First-principles data

With r²SCAN, we obtain for Mg3PN (P21/m) a Bader partial charge averaged over Mg sites of 1.65 e, a Bader partial charge averaged over P sites of -2.48 e and a Bader partial charge averaged over N sites of -2.46 e.
Calculations on Bi7Sb3 (R3m) with r²SCAN+rVV10 yield a ΔE_f of 0.0 eV/atom.
Calculations on IrPdZnGa (P4mm) with r²SCAN yield a width of the hyperbolic frequency range of 0.00 eV and an average interband dielectric loss factor ε″ over the 800–2500 nm band of 19.
With r²SCAN+rVV10, we obtain for Cs2Ce2TiS6 (C2/m) a ΔE_f of -1.9 eV/atom.